{"compound": "TlBiS2", "space_group": "R-3m", "method": "HSEsol", "net magnetic moment μ [μ_B/atom]": 0.00}
{"compound": "Bi3 S4 Sb1 Se3 Te1", "space_group": "Cm", "method": "vdW-DF-cx", "net magnetic moment μ [μ_B/atom]": 0.00}
{"compound": "Be1 Cu1 Ga1 Se3", "space_group": "P21", "method": "r²SCAN+rVV10", "net magnetic moment μ [μ_B/atom]": 0.00}
{"compound": "Ac2 Ir1 Mg1", "space_group": "Fm-3m", "method": "r²SCAN+rVV10", "net magnetic moment μ [μ_B/atom]": 0.00}
{"compound": "As2 Nb1 O10 V1", "space_group": "P4/n", "method": "r²SCAN+D4", "net magnetic moment μ [μ_B/atom]": 0.00}
{"compound": "K1 Sc1 Te2", "space_group": "P63/mmc", "method": "DFT (r2SCAN)", "net magnetic moment μ [μ_B/atom]": 0.00}
{"compound": "Ge3 La1 Ni3", "space_group": "C2/m", "method": "DFT (r2SCAN)", "net magnetic moment μ [μ_B/atom]": 0.00}
{"compound": "Cs1 N3 O6 Ti6", "space_group": "P-31m", "method": "DFT (PBEsol)", "net magnetic moment μ [μ_B/atom]": 0.00}
{"compound": "orthorhombic perovskite sodium uranate(V)", "method": "DFT (r2SCAN)", "net magnetic moment μ [μ_B/atom]": 0.00}
{"compound": "Hf5Ta3W4C12", "space_group": "C2/m", "method": "DFT (r2SCAN)", "net magnetic moment μ [μ_B/atom]": 0.00}
{"compound": "Cr1 O8 Si1 Te1", "space_group": "C2221", "method": "r²SCANh", "net magnetic moment μ [μ_B/atom]": 0.00}
{"compound": "Fe1 Pr1 Si1", "space_group": "P4/nmm", "method": "DFT (r2SCAN)", "remark": "4f moments left out", "net magnetic moment μ [μ_B/atom]": 0.00}
{"compound": "Cu2 O4 Si1 Sr1", "space_group": "I-42m", "method": "DFT (r2SCAN)", "net magnetic moment μ [μ_B/atom]": 0.00}
{"compound": "B1 Ga1 W1", "space_group": "Cmcm", "method": "DFT (r2SCAN)", "net magnetic moment μ [μ_B/atom]": 0.00}
{"compound": "ordered CaMg0.5Cd0.5S2", "space_group": "P2/m", "method": "r²SCAN+rVV10", "net magnetic moment μ [μ_B/atom]": 0.00}
{"compound": "Ag6 Bi1 S8 Sb1", "space_group": "P-42m", "method": "r²SCAN+rVV10", "net magnetic moment μ [μ_B/atom]": 0.00}
{"compound": "Mo3Ga3Ge2As", "space_group": "Fdd2", "method": "r²SCAN+rVV10", "remark": "the magnetic order is undecided", "net magnetic moment μ [μ_B/atom]": 0.12}
{"compound": "Au1 La11 Nb4 O28", "space_group": "P1", "method": "hybrid DFT (HSE06)", "net magnetic moment μ [μ_B/atom]": 0.00}
{"compound": "W4Sb3As3Te2Se6", "space_group": "P3", "method": "r²SCAN+rVV10", "net magnetic moment μ [μ_B/atom]": 0.00}
{"compound": "silver nitrate", "space_group": "P4332", "method": "r²SCAN+rVV10", "net magnetic moment μ [μ_B/atom]": 0.00}
{"compound": "C1 Hf1 Ta1", "space_group": "Pnma", "method": "DFT (r2SCAN)", "net magnetic moment μ [μ_B/atom]": 0.00}
{"compound": "Al1 Ca7 O48 Sr16 V1 W7", "space_group": "P1", "method": "r²SCANh", "net magnetic moment μ [μ_B/atom]": 0.00}
{"compound": "Si3P4", "space_group": "I-42m", "method": "LAK", "net magnetic moment μ [μ_B/atom]": 0.00}
{"compound": "C1 Hf1 N1 Sc1", "space_group": "P4/nmm", "method": "DFT (r2SCAN)", "net magnetic moment μ [μ_B/atom]": 0.00}